r2SCAN ΔSCF predicts that a Zn atom (with a share of the trapped electrons; neighbours O at 1.90, 1.94 and 1.97 Å; nearest metal Zn at 3.04 Å; 2.55 Å from the defect) at an O vacancy (charge 0; the missing O was bonded to 3 In and 1 Zn; nearest metals In at 2.0 Å, In at 2.4 Å, Zn at 2.6 Å, In at 2.8 Å and Zn at 3.4 Å) in amorphous indium-zinc oxide (1:1 In:Zn) (remark: not checked against measurements; a learned potential made the glass) has a Zn 2p core-level binding energy shift relative to the Zn average in the defect-free film of 0.46 eV. r2SCAN ΔSCF predicts that a Zn atom (neighbours O at 1.94, 1.95, 1.96 and 2.09 Å; nearest metal Zn at 2.91 Å; 2.46 Å from the defect) at interstitial H (charge +1; as a hydroxyl; nearest metals Zn at 2.4 Å, Zn at 2.5 Å, Zn at 2.5 Å, Zn at 2.6 Å and Zn at 2.7 Å) in amorphous indium-zinc oxide (1:5 In:Zn) (remark: not checked against measurements; a learned potential made the glass; includes a lasting rearrangement of the glass; without the cell's charged background, about 0.2 eV higher per unit of positive charge) has a Zn 2p core-level binding energy shift relative to the Zn average in the defect-free film of 0.09 eV. HSE06 ΔSCF gives a Zn atom (bonded to 4 O at 1.92 to 2.07 Å; 2.4 Å from the defect's centre; 6.1 Å into the amorphous InGaZnO4 from the interface) at an O vacancy with added H (charge +3; 6.3 Å into the amorphous InGaZnO4 from the interface) in a stack of a-SiO2-coated a-InGaZnO4 (remark: atoms' shifts narrowly missed their lab check; one small model of the interface; includes a wider rearrangement of the stack; atoms move off their sites; the passivant doesn't stay bonded at the defect) a Zn 2p core-level shift relative to the same atom in the defect-free structure of 1.12 eV. LAK ΔSCF on r2SCAN geometries predicts that a Zn atom (neighbours O at 1.91, 1.92 and 1.95 Å; H at 1.66 Å; nearest metal Zn at 2.81 Å; 1.66 Å from the defect) at an O vacancy holding two H (charge 0; as two H on metals; the missing O was bonded to 2 Ga and 1 Zn; nearest metals Ga at 1.8 Å, Zn at 2.0 Å, Zn at 2.5 Å, Zn at 2.6 Å and Zn at 3.5 Å) in amorphous Ga-Zn oxide (Ga:Zn = 1:2) (remark: not checked against measurements; a learned potential made the glass; includes a lasting rearrangement of the glass) has a Zn 2p core-level binding energy shift relative to the Zn average in the defect-free film of -0.38 eV. HSE06 ΔSCF on r2SCAN geometries predicts that a Zn atom (with a share of the trapped electrons; neighbours O at 1.96, 1.99 and 2.48 Å; nearest metal Zn at 2.40 Å; 1.63 Å from the defect) at an O vacancy (charge 0; the missing O was bonded to 1 In, 1 Ga and 2 Zn; nearest metals Zn at 1.6 Å, Zn at 1.7 Å, In at 2.1 Å, Ga at 2.9 Å and Ga at 3.7 Å) in In-Ga-Zn oxide (amorphous, 1:1:2 metal atomic ratio) (remark: not checked against measurements; a learned potential made the glass; includes a lasting rearrangement of the glass) has a Zn 2p core-level binding energy shift relative to the Zn average in the defect-free film of 0.08 eV. r2SCAN ΔSCF predicts that a Zn atom (neighbours O at 1.93, 1.96, 2.00 and 2.09 Å; nearest metal In at 2.90 Å; 2.22 Å from the defect) at an O vacancy (charge +2; the missing O was bonded to 2 In and 2 Zn; nearest metals Zn at 2.2 Å, Zn at 2.7 Å, In at 2.9 Å, Ga at 3.1 Å and Ga at 3.1 Å) in In-Ga-Zn oxide (amorphous, 3:1:1 metal atomic ratio) (remark: not checked against measurements; a learned potential made the glass; without the cell's charged background, about 0.2 eV higher per unit of positive charge) has a Zn 2p core-level binding energy shift relative to the Zn average in the defect-free film of 0.50 eV. HSE06 ΔSCF on r2SCAN geometries gives a Zn atom (neighbours O at 1.96, 2.02 and 2.15 Å; H at 1.62 Å; nearest metal Zn at 2.81 Å; 1.62 Å from the defect) at interstitial H (charge -1; as H on metal; nearest metals Zn at 1.6 Å, Zn at 1.7 Å, Zn at 2.2 Å, Zn at 2.8 Å and Zn at 3.2 Å) in amorphous gallium-zinc oxide (1:5 Ga:Zn) (remark: not checked against measurements; a learned potential made the glass; usually not the lowest form at this charge; includes a lasting rearrangement of the glass; without the cell's charged background, about 0.2 eV higher per unit of positive charge) a Zn 2p core-level binding energy shift relative to the Zn average in the defect-free film of 0.45 eV. HSE06 ΔSCF on r2SCAN geometries predicts that a metal with a share of the trapped electrons at interstitial H (charge -1; with two electrons trapped on metals) in In-Ga-Zn oxide (amorphous, 4:2:3 metal atomic ratio) (remark: not checked against measurements; a learned potential made the glass; without the cell's charged background, about 0.2 eV higher per unit of positive charge; most sites may ionize in a larger cell; some sites include a lasting rearrangement of the glass; most sites are probably less stable than at charge +1) has a Zn 2p BE shift vs. the defect-free film's Zn mean (average of 5 Zn sites) of -0.18 eV, a lowest Zn 2p chemical shift from the mean zinc binding energy in the defect-free film (5 sites where the atom is zinc) of -0.49 eV and a highest Zn 2p core-level shift among 5 Zn sites, relative to the mean Zn 2p binding energy of the defect-free film of 0.30 eV. LAK ΔSCF on r2SCAN geometries gives a Zn atom (neighbours O at 1.94, 2.05 and 2.09 Å; H at 1.54 Å; nearest metal Ga at 2.70 Å; 1.54 Å from the defect) at an O vacancy holding one H (charge -1; as H on metal; the missing O was bonded to 2 In and 2 Zn; nearest metals In at 1.7 Å, Zn at 1.8 Å, In at 2.1 Å, Zn at 2.3 Å and Ga at 3.4 Å) in amorphous InGaZnO4 with a low mass density of 5.24 g cm⁻³ (remark: not checked against measurements; a learned potential made the glass; it may ionize in a larger cell; metals trap two of the electrons, and in HSE06 such forms are almost never as stable as charge +1; without the cell's charged background, about 0.2 eV higher per unit of positive charge) a Zn 2p core-level binding energy shift relative to the Zn average in the defect-free film of -0.59 eV. r2SCAN ΔSCF gives a Zn atom (neighbours O at 1.91, 1.96 and 2.02 Å; H at 1.65 Å; nearest metal Zn at 3.01 Å; 1.65 Å from the defect) at an O vacancy holding two H (charge 0; as two H on metals; the missing O was bonded to 4 Zn; nearest metals Zn at 1.9 Å, Zn at 2.0 Å, Zn at 2.1 Å, Zn at 2.1 Å and Zn at 3.7 Å) in In-Ga-Zn oxide (amorphous, 1:1:4 metal atomic ratio) (remark: not checked against measurements; a learned potential made the glass; includes a lasting rearrangement of the glass) a Zn 2p core-level binding energy shift relative to the Zn average in the defect-free film of -0.18 eV. r2SCAN ΔSCF gives a Zn atom (neighbours O at 1.90, 1.91, 1.92 and 2.11 Å; nearest metal Zn at 2.89 Å) in amorphous In-Ga-Zn oxide (In:Ga:Zn = 2:1:1) (defect-free, quenched sample 7) (remark: not checked against measurements; a learned potential made the glass) a Zn 2p core-level binding energy shift relative to the Zn average in the defect-free film of -0.20 eV. r2SCAN ΔSCF predicts that a Zn atom (neighbours O at 1.95, 1.96, 2.02 and 2.05 Å; nearest metal In at 3.05 Å) in amorphous In-Ga-Zn oxide (In:Ga:Zn = 2:2:1) (defect-free, quenched sample 8) (remark: not checked against measurements; a learned potential made the glass) has a Zn 2p core-level binding energy shift relative to the Zn average in the defect-free film of 0.42 eV. r2SCAN ΔSCF predicts that a Zn atom (neighbours O at 1.92, 1.93 and 2.02 Å; H at 1.60 Å; nearest metal Zn at 2.64 Å; 1.6 Å from the defect) at an O vacancy holding two H (charge +2; as one H on metal and a hydroxyl; the missing O was bonded to 2 In and 2 Zn; nearest metals Zn at 1.8 Å, Zn at 2.3 Å, In at 2.5 Å, In at 2.6 Å and Zn at 2.8 Å) in amorphous indium-zinc oxide (1:3 In:Zn) (remark: not checked against measurements; a learned potential made the glass; without the cell's charged background, about 0.2 eV higher per unit of positive charge) has a Zn 2p core-level binding energy shift relative to the Zn average in the defect-free film of 0.34 eV. LAK ΔSCF on r2SCAN geometries gives a Zn atom (neighbours O at 1.86, 1.95, 1.98 and 2.19 Å; nearest metal Zn at 2.85 Å) in In-Ga-Zn oxide (amorphous, 3:1:2 metal atomic ratio) (melt-quench model no. 7, without defects) (remark: not checked against measurements; a learned potential made the glass) a Zn 2p core-level binding energy shift relative to the Zn average in the defect-free film of -0.12 eV. HSE06 ΔSCF on r2SCAN geometries predicts that the metal atom (of those within 4 Å) whose 1s level changes most at an O vacancy (charge +2) in amorphous In-Ga-Zn oxide (In:Ga:Zn = 2:1:3) (remark: not checked against measurements; a learned potential made the glass; without the cell's charged background, about 0.2 eV higher per unit of positive charge; some sites include a lasting rearrangement of the glass) has a Zn 2p BE shift vs. the defect-free film's Zn mean (average of 4 Zn sites) of 0.76 eV, a lowest Zn 2p chemical shift from the mean zinc binding energy in the defect-free film (4 sites where the atom is zinc) of 0.15 eV and a highest Zn 2p core-level shift among 4 Zn sites, relative to the mean Zn 2p binding energy of the defect-free film of 1.24 eV. r2SCAN ΔSCF predicts that a Zn atom (neighbours O at 1.96, 1.99, 2.01 and 2.09 Å; nearest metal Zn at 3.03 Å) in amorphous indium-zinc oxide (1:2 In:Zn) (melt-quench model no. 1, without defects) (remark: not checked against measurements; a learned potential made the glass) has a Zn 2p core-level binding energy shift relative to the Zn average in the defect-free film of 0.08 eV.